formula  symmetry  theory  hole effective mass (harmonic mean over directions) [m₀]  excess enthalpy over a mechanical mixture of I41/amd AuCl and I41/amd AuBr [meV atom⁻¹]
Au2BrCl  I41md  DFT-PBE  0.680  -0.143